Computed values

Pt3In2 in P63/mmc, partner: Al(111) by r2SCAN+rVV10 -> adhesion energy per unit area on Al(111) calculated with r2SCAN+rVV10 3.23 J/m^2, r2SCAN+rVV10 wetting ratio with Al(111) 1.47, excess energy per unit area of the interface with aluminum (111) at the r²SCAN+rVV10 level -0.77 J/m^2
ordered NiGe0.25Si0.75 in P21/m, No. 11 by r2SCAN+rVV10 -> adhesion energy per unit area on Al(111) calculated with r2SCAN+rVV10 2.91 J/m^2